Calculated properties

We ran r²SCAN on ScAsO3 [Pnma] and found that its ΔE_f is -2.48 eV/atom.

We ran r²SCAN on AcAl3 [P63/mmc] and found that its ΔE_f is -0.41 eV/atom.

When CaAu3Ge [P4/nmm] is calculated with r²SCAN+rVV10, the ΔE_f is -0.47 eV/atom.

When NbBe2 [P63/mmc] is calculated with r²SCAN+rVV10, the ΔE_f is -0.21 eV/atom. Experiment gives NbBe2 (Fd-3m) a formation enthalpy of -61.09 kJ/mol (298.15 K).

We ran r²SCAN on Cr3Rh7 [Amm2] and found that its ΔE_f is -0.10 eV/atom.

When Al4Cr2O9 [P-3c1] is calculated with r²SCAN+U, the ΔE_f is -3.04 eV/atom.

When Ra3Lu4O9 [R-3] is calculated with r²SCAN, the ΔE_f is -3.42 eV/atom.

When KAg3Al2 [Cmcm] is calculated with r²SCAN, the ΔE_f is -0.11 eV/atom.